DFT results

[RPBE//r²SCAN+rVV10] (0001) surface of α-Al2O3, hydroxylated with 15.3 bridging OH per nm², reaction O-H* + WCl6 → O-WCl5* + HCl (first ligand exchange), 1.37 nm² surface cell (remark: r2SCAN+rVV10 missed its lab check on barriers; a higher saddle may lie on the way; the saddle covers only a later part of the step): activation barrier (from the start of the path) = 0.04 eV, transition-state energy (relative to the separated reactants) = 0.88 eV
[RPBE//r²SCAN+rVV10] α-cristobalite SiO2(101) at a hydroxyl coverage of 4.9 nm⁻² (one OH per silanol Si), reaction O-SiH2(NHtBu)* + NH2 → O-SiH(NHtBu)* + NH3 (hydrogen abstraction by a radical; following O-H* + SiH2(NHtBu)2 → O-SiH2(NHtBu)* + tBuNH2; the grafted Si is bonded to one O of the surface), 1.63 nm² surface cell (remark: not checked against measurements; depends by tenths of an eV on whether the radical is hydrogen-bonded; depends on whether the radical takes a hydrogen bond): activation barrier (from the adsorbed state) = 0.09 eV, transition-state energy (relative to the separated reactants) = -0.01 eV, reverse barrier (from the adsorbed products) = 1.06 eV, overall barrier (largest rise from any state to a later one, desorption included) = 0.14 eV
[RPBE//r²SCAN+rVV10] hydrogen-terminated germanium (110) with one Ge-H bond per top-layer atom, etch step (*Ge)(*GeH)2Ge(OCH3) + HF(g) → (*Ge)(*GeH)GeF(OCH3) + *GeH2 (HF breaking the Ge-Ge chain bond), 1.36 nm² supercell (remark: r2SCAN+rVV10 missed its lab check on barriers): activation barrier (from the adsorbed state) = 2.18 eV, transition-state energy (relative to the separated reactants) = 2.00 eV, reverse barrier = 0.81 eV
[HSE06-D3(BJ)//r²SCAN+rVV10] β-phase Si3N4(0001) with mixed surface termination, 6.0 NH2 plus 6.0 NH per nm², etch step (*N)2TiF2 + HF(g) + H2O(g) → (*N)TiF3 + *NH + H2O(g) (HF breaking the Ti-N back bond, with H2O as the proton's relay; once the site has reacted with 1 HF; Ti in place of the reacting Si atom; the site also has a dative bond to *NH2), surface unit cell of 1.50 nm² (remark: r2SCAN+rVV10 missed its lab check on barriers): activation barrier (from the adsorbed state) = 0.92 eV, transition-state energy (relative to the separated reactants) = -0.38 eV, reverse barrier (from an intermediate) = 0.88 eV
[r²SCAN+rVV10] unpassivated, adsorbate-free Si(001) surface, 2×1, reaction Si(SiH3)4(g) → Si(SiH3)3* + SiH3* (dissociative adsorption; the two halves go to facing atoms of two dimer rows) at whichever two nearby dimer atoms give the lowest path (bare Si and bare Si), surface cell area 2.36 nm² (remark: this method missed its lab check on barriers; a barrierless path may exist; a lower path may exist; a spin crossing wasn't calculated; other bonds change too; the saddle covers only part of the step; the saddle may be that of another motion): activation barrier (from the adsorbed state) = 0.09 eV, transition-state energy (relative to the separated reactants) = -0.81 eV, reverse barrier = 3.63 eV, overall barrier (largest rise from any state to a later one) = 0.09 eV